When CaFeO<sub>2</sub>Br (C2/m) is calculated with r2SCAN+U shifted to the HSE06 gap, the absorption threshold for vertical transitions at α = 1 μm⁻¹ is 3.74 eV, the calculated blueshift of the absorption onset from the bandgap is 0.04 eV, the absorption threshold for vertical transitions at α = 10 μm⁻¹ is 3.92 eV, the direct contribution to the absorption coefficient at 589 nm is 0.00 per μm and the ideal solar conversion efficiency of a 0.5 micron thick PV cell without phonon-assisted absorption is 0.4 %.
We ran r2SCAN+rVV10 on Rb<sub>3</sub>Au<sub>3</sub>Cl<sub>8</sub> (C2/c) and found that its elastic tensor component C<sub>44</sub> is 10.8 GPa, its elastic tensor component C<sub>55</sub> is 9.0 GPa, its elastic tensor component C<sub>66</sub> is 6.6 GPa, its elastic tensor component C<sub>15</sub> is -0.2 GPa, its elastic tensor component C<sub>25</sub> is -3.8 GPa and its elastic tensor component C<sub>35</sub> is 0.1 GPa.
We ran HSE06 on La<sub>2</sub>RhCu<sub>3</sub>Sb<sub>4</sub> (P-4m2) and found that its calculated bandgap is 0.00 eV.
When SrPt<sub>2</sub>Al<sub>9</sub> (I4<sub>1</sub>/amd) is calculated with r²SCAN, the calculated band-gap energy (incl. SOC) is 0.00 eV.
When Cd(BF<sub>4</sub>)Br (C2/m) is calculated with r2SCAN+rVV10, the avg. Bader vol. (Cd) is 16.6 Å³, the avg. Bader vol. (B) is 1.0 Å³, the avg. Bader vol. (Br) is 35.7 Å³ and the avg. Bader vol. (F) is 14.7 Å³.
When Mn<sub>6</sub>CoRu (Cmmm) is calculated with r²SCAN, the mean Bader charge on manganese atoms is 0.27 e, the mean Bader charge on cobalt atoms is -0.53 e and the mean Bader charge on ruthenium atoms is -1.07 e.
We ran HSE06 on CsUCl<sub>6</sub> (R-3m) and found that its calculated minimum direct band gap is 3.70 eV.
When BiSb<sub>4</sub>S<sub>8</sub> (F-43m) is calculated with r2SCAN+rVV10, the σ<sub>abs</sub>/V for a small spherical nanoparticle in water at λ = 400–700 nm is 7.1 μm²/μm³ and the σ<sub>abs</sub>/V for a small spherical nanoparticle in water at λ = 700–1350 nm is 0.54 μm²/μm³.
When YCuMg<sub>30</sub>O<sub>32</sub> (P4/mmm) is calculated with r²SCAN, the 4d orbital population per Y atom (occupied states) is 1.4, the occupied Y 4d band centre relative to the VBM is -6.65 eV, the 3d orbital population per Cu atom (occupied states) is 9.9, the occupied Cu 3d band centre relative to the VBM is -0.62 eV, the 2p orbital population per O atom (occupied states) is 5.5 and the occupied O 2p band centre relative to the VBM is -5.41 eV.
We ran r2SCAN+rVV10 on La<sub>4</sub>SnSiTe<sub>2</sub> (P2/m) and found that its density of states at the Fermi level with spin-orbit coupling is 0.13 per eV per atom.
We ran r²SCAN on Zr<sub>4</sub>AlC<sub>3</sub> (P6<sub>3</sub>/mmc) and found that its wavelength of the dip in reflectivity is 480 nm and its reflectance at the local minimum of the reflection spectrum is 43 %.
When FeIr<sub>4</sub>Al<sub>5</sub> (P4/mmm) is calculated with r²SCAN, the bulk modulus B is 243 GPa.
When LuZnSn<sub>2</sub> (P4/nmm) is calculated with r²SCAN, the 5s orbital population per Sn atom (occupied states) is 1.4, the centroid of the occupied Sn 5s PDOS (E<sub>F</sub> = 0) is -7.49 eV, the 5p orbital population per Sn atom (occupied states) is 2.9 and the centroid of the occupied Sn 5p PDOS (E<sub>F</sub> = 0) is -3.01 eV.
We ran r²SCAN on Sr<sub>3</sub>Al<sub>2</sub>HfO<sub>9</sub> (P-3m1) and found that its avg. Bader vol. (Sr) is 15.5 Å³, its avg. Bader vol. (Al) is 3.1 Å³, its avg. Bader vol. (Hf) is 9.4 Å³ and its avg. Bader vol. (O) is 13.0 Å³.
When Mn<sub>3</sub>O<sub>2</sub>(BO<sub>3</sub>) (P2/m) is calculated with r2SCAN+U, the electron density-of-states effective mass is 0.87 m_0, the effective conduction band density of states (300 K) is 2e+19 cm⁻³, the energy distance to the next-lowest conduction band with the same spin orientation is 0.88 eV, the effective mass of holes is 12 m_0, the hole DOS effective mass is 12 m_0 and the effective density of states for holes at room temperature is 1e+21 cm⁻³.
We ran r2SCAN+U on Ba<sub>3</sub>InPu<sub>2</sub>O<sub>9</sub> (P1) and found that its magnetic moment is 0.00 μB/atom.
We ran r²SCAN on Mg3Mn2Al18 (Fd-3m) and found that its saturation magnetisation μ_0M_s is 0.12 T and its spin polarization at the Fermi level is -1 %.
We ran r2SCAN+U on Ag<sub>2</sub>FeInO<sub>4</sub> (P-3m1) and found that its m* of holes parallel to the (001) plane is 2.2 m_0 and its m<sub>h</sub>* along c is 6.3 m_0.
We ran r²SCAN on Cr<sub>2</sub>Co<sub>21</sub>B<sub>6</sub> (Fm-3m) and found that its mean atomic volume is 9.7 Å³ per atom.
When Cs<sub>4</sub>HfS<sub>4</sub> (I-42m) is calculated with r2SCAN+rVV10, the formation energy from the elements is -1.61 eV per atom.
When NaPbCuO4 (Imma) is calculated with r²SCAN, the Cu–O nearest-neighbor distance is 1.87 Å, the Pb–O nearest-neighbor distance is 2.12 Å and the Na–O nearest-neighbor distance is 2.17 Å.
We ran r2SCAN+U on CaLaFeTaO6 (Pc) and found that its elastic tensor component C<sub>46</sub> is 3.4 GPa.
We ran r²SCAN on ScIn(AsO<sub>4</sub>)<sub>2</sub> (I-4m2) and found that its average electron effective mass is 0.38 m_0.
We ran r²SCAN on CoSn (C2/m) and found that its magnetic moment is 0.00 μB/atom.